compound & symmetry & system & method & remark & formation energy E_f [eV] \\
\hline
tetragonal NdFe4Al8 & I4/mmm & neutral Al vacancy defect (Vac_Al) (14-fold site), 26-atom supercell, elemental reference states & rMS-RPBEl & doubtful: it includes the strain energy of another functional's geometry & 2.42 \\
trigonal W2MoSiC4 & P3m1 & neutral Si on the Mo site (Si_Mo), 32-atom supercell, elemental reference states & MACE-MPA-0 (machine-learned potential) & - & -0.44 \\
triclinic ScAgH4Cr2O10 & P-1 & neutral interstitial H (H_i), 36-atom supercell, elemental reference states & r2SCAN+rVV10 & - & -0.44 \\
monoclinic EuB3O6 & C2/c & neutral O vacancy defect (Vac_O) (site 2 of 3), 40-atom supercell, elemental reference states & hybrid DFT (HSE06) & doubtful: it includes the strain energy of another functional's geometry & 3.54 \\
trigonal CaZnSbH & P3m1 & neutral Zn vacancy defect (Vac_Zn), 36-atom supercell, elemental reference states & DFT (r2SCAN) & - & 1.99 \\
triclinic Pd2F5 & P-1 & neutral Pd vacancy defect (Vac_Pd) (site 2 of 2), fluorine-rich, 28 atoms/cell & SevenNet-l3i5 (machine-learned potential) & - & -3.04 \\
triclinic SrAg2SiSSe3 & P1 & neutral Se vacancy defect (Vac_Se) (site 1 of 3), 32-atom supercell, elemental reference states & rVV10 & doubtful: it includes the strain energy of another functional's geometry & 1.53 \\
HfRhNiSn & F-43m & neutral Hf-on-Ni antisite, 32-atom cell, from the pure elements & rMS-RPBEl & doubtful: it includes the strain energy of another functional's geometry & 1.08 \\